Calculated properties

Task: estimate the PBEsol result for As₂TaW in Pmm2.
Answer: distance from Ta to its farthest first-shell neighbor 2.586 Å

Task: estimate the PBEsol result for ordered Ta₀.₅Nb₀.₅P in Cm ((010) in-plane biaxial strain of +1.6%).
Answer: distance from Ta to its farthest first-shell neighbor 2.544 Å and ε_⊥ (normal to the (010) plane) -1.318 %

Task: estimate the r2SCAN result for N₄O₄Ta₃V in Cm (ε_[010] = -3%, uniaxial).
Answer: distance from Ta to its farthest first-shell neighbor 2.290 Å and mean transverse normal strain 0.911 %

Q: What does r2SCAN give for ordered Hf₀.₅Zr₀.₅Ta₀.₅Nb₀.₅O₄ in Cmm2 (ε_[100] = +3%, uniaxial)?
A: The distance from Ta to its farthest first-shell neighbor is 2.026 Å and the mean transverse normal strain is -0.441 %.

Task: estimate the PBEsol result for C₄Ta₂TiV in P2/m ((010) in-plane biaxial strain of -2%).
Answer: distance from Ta to its farthest first-shell neighbor 2.195 Å and ε_⊥ (normal to the (010) plane) 1.232 %

Q: What does PBE give for CoRhRuTa in Pmmm (at p = 5 GPa)?
A: The distance from Ta to its farthest first-shell neighbor is 2.697 Å and the relative volume change is -1.822 %.

Q: What does PBE give for Si₂TaZr in Pmmm (at p = 4 GPa)?
A: The distance from Ta to its farthest first-shell neighbor is 2.652 Å and the relative volume change is -2.679 %.

Q: What does PBEsol give for Al₃Co₆TaTi₂ in Pmm2 ((001) in-plane biaxial strain of +0.5%)?
A: The distance from Ta to its farthest first-shell neighbor is 2.780 Å and the ε_⊥ (normal to the (001) plane) is -0.555 %.

Task: estimate the PBE result for O₈Ta₃W in Cmmm ((001) in-plane biaxial strain of +1%).
Answer: distance from Ta to its farthest first-shell neighbor 2.100 Å and ε_⊥ (normal to the (001) plane) -0.828 %

Task: estimate the r2SCAN result for C₈Ta₇Zr in P2/m (at p = 7.5 GPa).
Answer: distance from Ta to its farthest first-shell neighbor 2.237 Å and relative volume change -2.187 %

Task: estimate the PBEsol result for O₁₀Ta₃V in Pm ((001) in-plane biaxial strain of -1.6%).
Answer: distance from Ta to its farthest first-shell neighbor 2.270 Å and ε_⊥ (normal to the (001) plane) 1.257 %

Task: estimate the PBE result for ordered K₀.₅Li₀.₅TaO₃ in Pmm2.
Answer: distance from Ta to its farthest first-shell neighbor 2.164 Å